Simulation summary

crystal, symmetry, system, functional, remark, result
Hf3InN2, #194, "wavelength: 633, thickness: 10", r2SCAN meta-GGA, -, CIELAB yellow-blue coordinate b* 9; CIELAB chroma C*ab 9; solar absorption efficiency of a flat surface 42 %; visible light transmittance of a film 10 nm thick 21 %; spectral width of the hyperbolic region 0.00 eV; variation of reflectance R with polarisation at 633 nm 3 points
Pd6Mg2P, #71, -, r2SCAN meta-GGA, -, crystallographic density Dx 8.30 g/cm^3; energy relative to the most stable decomposition products 23 meV atom⁻¹; cohesive energy Ec 4.10 eV/atom; density of states at the Fermi energy 0.44 per eV per atom
Tl4As2O7(10-1) surface, #15, -, r2SCAN+rVV10, -, surface formation energy 0.4 J m-2
GaZnSr3, #63, -, "r2SCAN+rVV10, for the best-conducting or the mean polarisation", above a zero of ε1 at 4.23 eV that is too damped to count, Epl of the lowest plasmon mode (best-conducting or average polarization) 9.33 eV
SrPd4Si2, Cmmm, (010) surface, r2SCAN meta-GGA, -, work function Φ 1.9 eV
AsSe2, P21, -, "strained cells' levels (r2SCAN, without spin-orbit coupling)", -, deformation potential constant for holes 1.3 eV
Ag6Cd, R-3, (11-20) surface, r2SCAN meta-GGA, -, work function Φ 4.2 eV
Mg3CuO4, #221, -, r2SCANh, the magnetic order is undecided, net magnetization 0.0 μB/atom
Sc5CO5, #12, -, r2SCAN meta-GGA, -, formation energy from the elements -3.1 eV/atom
half-Heusler SnRhTa, -, -, r2SCAN+rVV10, -, bulk elastic modulus 186 GPa
HgTeO4, #15, -, HSE06 hybrid DFT, -, calculated minimum direct band gap 3.53 eV; calculated band gap including spin-orbit coupling 3.49 eV; crystallographic density Dx 6.19 g/cm^3; energy relative to the most stable decomposition products 9 meV atom⁻¹
MgLa2GeO6, #148, -, r2SCAN meta-GGA, -, crystallographic density Dx 6.66 g/cm^3; energy relative to the most stable decomposition products -22 meV atom⁻¹; cohesive energy Ec 6.17 eV/atom
ordered Mg0.75Zn0.25O(120) surface, #31, -, r2SCAN+rVV10, -, surface formation energy 1.6 J m-2
IrSnTe, #14, -, "HSE06, with r2SCAN's spin-orbit correction", -, calculated bandgap of the photodiode absorber 0.43 eV
VTmO4, #88, -, r2SCAN meta-GGA, -, bulk elastic modulus 168 GPa
RbLi2BO3, Pnma, -, r2SCAN+rVV10, -, bulk elastic modulus 57 GPa
RbAu3In4, P4/mmm, (102) surface, r2SCAN meta-GGA, -, surface formation energy 0.5 J m-2
GaLi3SiO5, #33, start: r²SCAN, G₀W₀@r2SCAN, -, lowest direct r2SCAN+G0W0 bandgap 7.49 eV; minimum direct gap minus fundamental gap from G0W0 on top of r2SCAN 0.16 eV
Ba4ZrN4, P-1, -, HSE06 hybrid DFT, -, net magnetization 0.0 μB/atom
Dy2Pd2In, P4/mbm, (201) surface, r2SCAN meta-GGA, -, surface formation energy 1.1 J m-2
NbTi2La2RbO10, #99, -, r2SCAN meta-GGA, -, shear modulus of elasticity 25 GPa; Young's modulus 70 GPa
Mn2Ra2Sb2O, #194, -, "Meep, on r2SCAN+rVV10 with the gap of HSE06", -, wire-grid polarisation extinction ratio for 365 nm light 22.8 dB; wire-grid polarizer transmittance at 365 nm 67 %
MgBeSn2P4, I-4, -, r2SCAN+rVV10, -, crystallographic density Dx 3.70 g/cm^3; energy relative to the most stable decomposition products 26 meV atom⁻¹; cohesive energy Ec 3.67 eV/atom
AgTeO3, #11, -, r2SCANh, -, static k value 22